With strained cells' stresses (r²SCAN), we obtain for ScNbNi2Sn2 (R3m) a longitudinal elastic constant supplied to AMSET of 232 GPa.
Calculations on rock-salt BaTe (Fm-3m) with strained cells' stresses (r²SCAN) yield a longitudinal elastic constant supplied to AMSET of 55 GPa.